When YSc3Rh4Te4 (P-43m) is calculated with mBEEF, the cell volume per atom is 21 Å3/atom.